{"formula": "gas-phase reaction MoO2(acac)2 + NH3 → MoO2(NH2)(acac) + Hacac", "case": "acac: acetylacetonato", "xc": "r²SCAN-D4//PBE0-D3(BJ)", "remark": "not checked against measurements", "reaction enthalpy ΔHr at T = 298 K [kJ/mol]": 68.8}
{"formula": "amorphous gallium-zinc oxide (5:1 Ga:Zn)", "case": "O atom (bonded to 2 Ga and 2 Zn; 2.88 Å from the defect) at interstitial H (charge -1; as H on metal; nearest metals Ga at 1.6 Å, Ga at 2.5 Å, Ga at 2.8 Å, Ga at 3.0 Å and Ga at 3.3 Å)", "xc": "LAK on r²SCAN geometries", "remark": "such values missed their lab check; a learned potential made the glass; usually not the lowest form at this charge; the sign means little, as η is near 1", "¹⁷O QCC (C_Q) [MHz]": 2.17}
{"formula": "W on Pd's site in amorphous Pd80Si20", "case": "mean over sites", "xc": "r2SCAN", "remark": "not checked against measurements; a learned potential made the glass; sites were chosen for an easy hop of the host's atom", "ΔE‡ for the hop into a neighboring Pd vacancy [eV]": 0.51}
{"formula": "the gas-phase reaction NbH3Cp2 → NbH2Cp2 + H", "xc": "r²SCAN+rVV10//PBE0-D3(BJ)", "remark": "not checked against measurements", "reaction enthalpy ΔrH at T = 298 K [kJ/mol]": 250.9}